{"formula": "Ti2Mo2S7Te", "sg": "P3m1, #156", "case": "substitutional Zr on the Ti site (3-fold site), 1 in every 8 substituted", "xc": "OFR2", "density of states within about 0.4 eV of the Fermi level [states/eV per atom]": 0.314, "spin polarisation near the Fermi level [%]": 18.73, "net spin moment of the cell [μB]": 2.835, "largest spin moment on one atom [μB]": 0.536}
{"formula": "Sr2CaCu2", "sg": "P4/mbm", "case": "neutral Cu vacancy, 30-atom cell", "xc": "SOGGA", "density of states within about 0.4 eV of the Fermi level [states/eV per atom]": 0.685}
{"formula": "Sc2VRh5B2", "sg": "P4/mbm", "xc": "LDA", "density of states within about 0.4 eV of the Fermi level [states/eV per atom]": 0.626, "spin polarisation near the Fermi level [%]": 31.27, "largest spin moment on one atom [μB]": 0.908}
{"formula": "intermetallic Ag5Sn2", "sg": "P-1, #2", "case": "substitutional Zn on the Ag site (next to 8 Ag and 4 Sn), 1 in every 20 substituted", "xc": "GGA-PBEsol", "density of states within about 0.4 eV of the Fermi level [states/eV per atom]": 0.298}
{"formula": "scandium indium sulfide Sc2InS4", "sg": "I4_1/amd, #141", "xc": "LDA", "density of states within about 0.4 eV of the Fermi level [states/eV per atom]": 0.384}
{"formula": "Hf6Zr2CN7", "sg": "Pmmm, #47", "xc": "HISS", "density of states within about 0.4 eV of the Fermi level [states/eV per atom]": 0.226}
{"formula": "tantalum tungsten sulfide TaWS4", "sg": "R3m, #160", "case": "substitutional Bi on the S site (site 4 of 4), 1 in every 16 substituted", "xc": "rev-vdW-DF2", "density of states within about 0.4 eV of the Fermi level [states/eV per atom]": 0.274}
{"formula": "LiNiH3", "sg": "Pm-3m", "xc": "HSE", "density of states within about 0.4 eV of the Fermi level [states/eV per atom]": 0.130}
{"formula": "full-Heusler MnCo2Al", "case": "substitutional Cu on the Co site, 12.5% Cu doping", "xc": "HSE", "density of states within about 0.4 eV of the Fermi level [states/eV per atom]": 0.413, "spin polarisation near the Fermi level [%]": -41.44, "net spin moment of the cell [μB]": 25.61, "largest spin moment on one atom [μB]": 3.855}
{"formula": "Sn6Ge5Si", "sg": "P3m1, #156", "case": "substitutional Sb on the Sn site (site 4 of 6), 1 in every 24 substituted", "xc": "r²SCAN", "density of states within about 0.4 eV of the Fermi level [states/eV per atom]": 0.176}
{"formula": "intermetallic UNi4In", "sg": "F-43m, #216", "case": "substitutional Ge on the In site, 1 in every 4 substituted", "xc": "OFR2", "density of states within about 0.4 eV of the Fermi level [states/eV per atom]": 1.201, "largest spin moment on one atom [μB]": 1.086}
{"formula": "intermetallic HfNiAl", "sg": "P-62m, #189", "xc": "HSE", "density of states within about 0.4 eV of the Fermi level [states/eV per atom]": 0.288}